## amorphous SiO2 with 4.1 OH per nm², reaction C3H9Si* + H2 → C3H10Si + H* at a full inhibitor layer of (diethylamino)trimethylsilane (bound by SiMe3(NEt2) + H* → SiC3H9* + C4H11N; 2.8 per nm²), 1.45 nm² cell, gas at 10 Pa
transition-state theory on rev-vdW-DF2//r2SCAN+rVV10 results
remark: r2SCAN+rVV10 missed its lab check on layers' densities and losses; one patch of a glass that a learned potential made; the slab has a lower form
Arrhenius activation energy of the reaction from the adsorbed state (250 °C): 2.39 eV
log10 of the rate constant of the reaction from the adsorbed state in s⁻¹ (250 °C): -13.9
log10 of the reverse rate constant in s⁻¹ (250 °C): -2.9
log10 of the reaction probability per collision (250 °C): -25.6